Simulation summary

compound	method	remark	result
amorphous In14As5Se72Te9	r²SCAN+rVV10	a learned potential made the glass; this method failed its lab check; its conductivities tend to be low	100 K thermal conductivity by the Allen-Feldman (AF) method 0.143 W/(m K); 150 K thermal conductivity by the Allen-Feldman (AF) method 0.150 W/(m K); 200 K thermal conductivity by the Allen-Feldman (AF) method 0.153 W/(m K); 250 K thermal conductivity by the Allen-Feldman (AF) method 0.155 W/(m K); 400 K thermal conductivity by the Allen-Feldman (AF) method 0.156 W/(m K); 500 K thermal conductivity by the Allen-Feldman (AF) method 0.157 W/(m K)
amorphous Al79Y21 oxide	r²SCAN+rVV10	a learned potential made the glass; this method failed its lab check; its conductivities tend to be low	100 K thermal conductivity by the Allen-Feldman (AF) method 0.500 W/(m K); 150 K thermal conductivity by the Allen-Feldman (AF) method 0.761 W/(m K); 200 K thermal conductivity by the Allen-Feldman (AF) method 0.959 W/(m K); 250 K thermal conductivity by the Allen-Feldman (AF) method 1.10 W/(m K); 400 K thermal conductivity by the Allen-Feldman (AF) method 1.35 W/(m K); 500 K thermal conductivity by the Allen-Feldman (AF) method 1.43 W/(m K)
melt-quenched amorphous (HfO2)0.5(MgO)0.5	r²SCAN+rVV10	a learned potential made the glass; this method failed its lab check; its conductivities tend to be low	100 K thermal conductivity by the Allen-Feldman (AF) method 0.405 W/(m K); 150 K thermal conductivity by the Allen-Feldman (AF) method 0.587 W/(m K); 200 K thermal conductivity by the Allen-Feldman (AF) method 0.724 W/(m K); 250 K thermal conductivity by the Allen-Feldman (AF) method 0.822 W/(m K); 400 K thermal conductivity by the Allen-Feldman (AF) method 0.975 W/(m K); 500 K thermal conductivity by the Allen-Feldman (AF) method 1.02 W/(m K)
melt-quenched amorphous Si10C83N7 (at.%, 3.096 g/cm3)	r²SCAN+rVV10	a learned potential made the glass; the glass is under strong stress; this method failed its lab check; its conductivities tend to be low	600 K thermal conductivity by the Allen-Feldman (AF) method 2.53 W/(m K)
melt-quenched amorphous (ZnO)0.876(In2O3)0.124	r²SCAN+rVV10	a learned potential made the glass; this method failed its lab check; its conductivities tend to be low	100 K thermal conductivity by the Allen-Feldman (AF) method 0.459 W/(m K); 150 K thermal conductivity by the Allen-Feldman (AF) method 0.583 W/(m K); 200 K thermal conductivity by the Allen-Feldman (AF) method 0.665 W/(m K); 250 K thermal conductivity by the Allen-Feldman (AF) method 0.719 W/(m K); 400 K thermal conductivity by the Allen-Feldman (AF) method 0.799 W/(m K); 500 K thermal conductivity by the Allen-Feldman (AF) method 0.821 W/(m K)
amorphous C64H36 at 2.627 g/cm³	r²SCAN+rVV10	a learned potential made the glass; the glass is under strong stress; this method failed its lab check; its conductivities tend to be low	600 K thermal conductivity by the Allen-Feldman (AF) method 2.56 W/(m K)
glassy Hf-Lu-Si-O-N (cation ratio Hf:Lu:Si = 55:40:5, N/(N+O) = 0.5)	r²SCAN+rVV10	a learned potential made the glass; this method failed its lab check; its conductivities tend to be low	100 K thermal conductivity by the Allen-Feldman (AF) method 0.390 W/(m K); 150 K thermal conductivity by the Allen-Feldman (AF) method 0.509 W/(m K); 200 K thermal conductivity by the Allen-Feldman (AF) method 0.601 W/(m K); 250 K thermal conductivity by the Allen-Feldman (AF) method 0.669 W/(m K); 400 K thermal conductivity by the Allen-Feldman (AF) method 0.780 W/(m K); 500 K thermal conductivity by the Allen-Feldman (AF) method 0.815 W/(m K)
melt-quenched amorphous (SnO2)0.81(Ga2O3)0.083(Al2O3)0.054(In2O3)0.054	r²SCAN+rVV10	a learned potential made the glass; this method failed its lab check; its conductivities tend to be low	600 K thermal conductivity by the Allen-Feldman (AF) method 0.947 W/(m K)